First-principles data

Q: What does r2SCAN give for O_i-B_Ge in germanium (Ge) (at the measured lattice, charge -1, C1 but nearly Cs symmetry, atom: the defect's O, with 1 B and 1 Ge as neighbours)?
A: The B-O-Ge angle is 148 deg.